First-principles data

At the PBEsol level, tetragonal ordered GaP0.5Sb0.5 (space group P-4m2, no. 115) shows a density of 5.044 g/cm³, a mean distance to the nearest neighbour of 2.458 Å, a lattice constant a of 4.080 Å, a lattice constant c of 5.780 Å and a mean distance from the Ga site to its 4 nearest neighbours of 2.503 Å.

At the PBE level, cubic Y3TlZnP4 (space group P-43m, no. 215) (under biaxial strain of -1.6% in the (001) plane) shows a density of 4.081 g/cm³, a mean distance to the nearest neighbour of 2.633 Å, a shortest distance from Zn to its first shell of neighbours of 2.495 Å, a longest distance from Zn to its first shell of neighbours of 2.495 Å and a strain normal to the (001) plane of 1.608 %.